The reaction O-H* + SiCl4 + NH3 → O-SiCl3* + NH3·HCl (first ligand exchange) on (101) surface of α-cristobalite SiO$_{2}$ with 4.9 Q³ silanols per nm² (simulation cell of area 1.63 nm²) was studied in HSE06-D3(BJ)//r2SCAN+rVV10 with a CCSD(T) cluster correction (remark: not checked against measurements), where its joint adsorption energy of both molecules before reaction, negative if bound equals -1.15 eV and its relative energy of the adsorbed product state before desorption (separated reactants = 0) equals -2.15 eV.

Within RPBE//r2SCAN+rVV10, the etch step (*N)2SiF2 + HF(g) + HF(g) → (*N)SiF3 + *NH + HF(g) (HF breaking the Si-N back bond, with a second HF as the proton's relay; once the site has reacted with 1 HF; the site also has a dative bond to *NH2) on NH$_{2}$/NH-terminated β-Si$_{3}$N$_{4}$(0001) (6.0 and 6.0 nm⁻², respectively) (cell area 1.50 nm²) (remark: not checked against measurements; a proton is already shared or passed in the adsorbed state) is found to have a ΔE$_{co}$-ads of the two molecules prior to reaction (negative means binding) of -1.00 eV.